Calculated properties

At the HSE06 level, As_S in monoclinic Cu2B2SSe3 (C2, no. 5) (substituted fraction x = 1/4) shows a theoretical largest spacing between adjacent energy levels near the Fermi level of 1.493 eV, a theoretical occupied-unoccupied gap of 0.464 eV, a total spin magnetic moment of the cell of 1 μ_B and a largest local magnetic moment (spin contribution) of 0.167 μ_B.

According to B3PW91, Fr2LiInCl6 (Fm-3m) has a theoretical largest spacing between adjacent energy levels near the Fermi level of 4.553 eV and a theoretical occupied-unoccupied gap of 4.553 eV.